r2SCAN gives Ca2GaAl2 in C2/m a formation energy of -0.39 eV/atom.
HSEsol gives a (001)-oriented slab of AuAgIn (around 9 Å in thickness) a theoretical band gap of 0.00 eV.
PET-OMat-S (machine-learned potential) predicts that a neutral In vacancy (V_{In}) (site 3 of 4) in In4Al4P7As in Pm (32-atom supercell, elemental reference states) has a formation energy of 3.32 eV.
r2SCAN-L predicts that YRu4P2(001) in P42/mnm (t_film = 7.5 Å) has a work function of 4.17 eV.
PBEsol gives a (110)-oriented slab of Y4RuCu3 (around 7 Å in thickness) a theoretical band gap of 0.00 eV.
MACE-MPA-0 (machine-learned potential) gives a substitutional Br impurity at the Se site (Br_{Se}) in SnSe in I4/mmm (substitution level 1/18) a substitution energy of -0.39 eV.
r2SCAN predicts that BaSrOsRhO6 in R3 has a formation energy of -1.95 eV/atom.
HSE06 gives tetragonal AgInS2 a theoretical widest gap near the Fermi level of 1.495 eV and a theoretical gap between filled and empty levels of 1.495 eV. As measured, it has a band gap of 1.9 eV (chalcopyrite).
r2SCAN+rVV10 gives a substitutional Zr impurity at the In site (Zr_{In}) in wolframite-type InVO4 in P2/c (substitution level 1/4) a net spin moment of the cell of 1 μB and a largest spin moment on one atom of 0.675 μB.
HSE06 gives neutral antisite Hg on the Te sublattice (Hg_{Te}) (site 6 of 6) in CdHg5Te6 in P1 (supercell size: 24 atoms) a theoretical widest gap near the Fermi level of 0.365 eV and a theoretical gap between filled and empty levels of 0.365 eV.
AM05 gives Li6TaBiO8 in Fmm2 (remark: doubtful: it includes the strain energy of another functional's geometry) an energy of mixing from Li3BiO4 and Li3TaO4 in the I-43m structure of 0.895 meV/atom.
TM predicts that the (100) surface of WPtAu in P4/nmm (5.5 Å film) has a density of states within about 0.2 eV of the Fermi level of 0.633 states/eV per atom.
optPBE-vdW predicts that SnSi3 in Cm has a theoretical widest gap near the Fermi level of 0.255 eV and a theoretical gap between filled and empty levels of 0.255 eV.
HSE06 predicts that a substitutional Te impurity at the Mg site (Te_{Mg}) in spinel Mg2GeO4 (substitution level 1/16) has a theoretical widest gap near the Fermi level of 2.425 eV and a theoretical gap between filled and empty levels of 1.861 eV. When Mg2GeO4 (spinel, Fd-3m) is measured, the optical gap is 5.1 eV (film, spectroscopic ellipsometry).
r2SCAN predicts that a substitutional Ti impurity at the W site (Ti_{W}) (next to 8 W) in TaW3 in P4/mmm (substitution level 1/24) has a density of states within about 0.4 eV of the Fermi level of 0.439 states/eV per atom.
r2SCAN gives the (010) surface of InGa3N2Sb2 in Cm (3.8 Å film) a theoretical band gap of 2.13 eV.
HSE06 predicts that Ba2La4Sb3O2 in I4/mmm has a theoretical band gap of 0.00 eV.
PBEsol gives Rh3AuZn4 in Pmmm a density of states within about 0.4 eV of the Fermi level of 0.364 states/eV per atom.
HSE06 gives antifluorite Mg2Si(311) (t_film = 11.4 Å) a theoretical smallest direct gap of 0.454 eV. As measured, bulk Mg2Si (Fm-3m) has a smallest direct gap of 2.17 eV.
PBEsol predicts that Nb substituting for Hf (14-fold site) in Hf6CoP2 in P31m (1 in 18) has a substitution energy of 0.13 eV.
MACE-MPA-0 (machine-learned potential) gives Bi4Y3InO12 in P1 a shear modulus (Hill average) of 40.35 GPa, a Young's modulus (Hill average) of 103.6 GPa, a highest zone-centre vibration of the computed cell of 541.8 cm⁻¹, an energy of mixing from BiInO3 and BiYO3 in the Pna21 structure of 3.161 meV/atom, a Poisson's ratio (Hill average) of 0.283 and a longitudinal speed of sound in a polycrystal of 4.218 km/s.
HSE06 predicts that a substitutional Ba impurity at the Sr site (Ba_{Sr}) (9-fold site) in Sr5MgZn2 in Fmmm (substitution level 1/20) has a substitution energy of 0.08 eV.
HSE06 predicts that Pt substituting for Ir (next to 6 Hf, 4 Ir and 2 Mg) in MgHf5Ir6 in C2/m (1 in 12) has a substitution energy of 0.22 eV.
PET-OMat-S (machine-learned potential) predicts that CoAuIn3(11-20) in P3m1 (t_film = 4.5 Å) has a surface energy of 0.62 J/m2.
r2SCAN predicts that a substitutional Pt impurity at the Hf site (Pt_{Hf}) in 1T-HfTe2 in P-3m1 (substitution level 1/9) (remark: doubtful: it includes the strain energy of another functional's geometry) has a substitution energy of 2.51 eV.
r2SCAN gives Co7Pt3(110) in C2/m (t_film = 14.0 Å) a work function of 4.50 eV.
PBEsol gives neutral antisite Ga on the P sublattice (Ga_{P}) (next to 2 Ga and 2 In) in In4GaP2As3 in P1 (30-atom supercell, elemental reference states) (remark: doubtful) a formation energy of 1.68 eV.
HSE06 predicts that S substituting for I in a sheet of SrHI (1 in 8) has a lattice constant a of 4.232 Å, a height between the outermost atoms of 5.905 Å, a mean distance from the doped site to its 8 nearest neighbours of 3.064 Å and a change in area per atom of -1.279 %.
rev-vdW-DF2 predicts that a substitutional Pt impurity at the Pd site (Pt_{Pd}) (site 2 of 3) in NbPd5 in C2/m (20% Pt substitution) has a density of states within about 0.4 eV of the Fermi level of 0.810 states/eV per atom.
LDA gives the (100) surface of PdFeOTe in P4/nmm (7.7 Å film) a density of states within about 0.2 eV of the Fermi level of 0.742 states/eV per atom, a spin polarisation near the Fermi level of -46.07 % and a largest spin moment on one atom of 2.797 μB.
r2SCAN+SOC gives Y3AuZn2 in P-3m1 a volume of 22.7 Å³/atom.
mBEEF predicts that a substitutional Pb impurity at the Cu site (Pb_{Cu}) in 2H-YCuO2 (substitution level 1/8) has a net spin moment of the cell of 0.999 μB and a largest spin moment on one atom of 0.245 μB.